DFT results

When C₄H₉N₃O₆ in P1 is calculated with r²SCAN+rVV10 shifted to the HSE06 gap, the n(589 nm) at 46° from the b axis is 1.54, the index of refraction at 589 nm along a principal axis tilted 38° from a is 1.61 and the principal refractive index at 589 nm (axis inclined 41° to c) is 1.62.
We ran r²SCAN+rVV10 shifted to the HSE06 gap on C₁₅H₁₁AsOS₂ in Cc and found that its refractive index along the b axis at 589 nm is 1.88, its index of refraction at 589 nm along a principal axis tilted 10° from a is 2.04 and its principal refractive index at 589 nm (axis inclined 21° to c) is 2.12.